Simulation summary

Formula, Functional, Remark, Shortest Ir_ads–Ir_surf distance [angstrom], Nearest-neighbour C_ads–Ir_surf distance [angstrom], Longest intra-adsorbate Ir-C bond length [angstrom], d_max(C-C) within the adsorbate [angstrom], C-H bond length of the adsorbed species [angstrom]
Ir(cyclo-CCHCHCHCH)(C₂H₄)₂ adsorbed on the Ir(100) surface, rev-vdW-DF2, "an adsorbate's ring lies on the surface, and has nearly left its metal", 2.61, 2.05, 2.17, 1.52, 1.16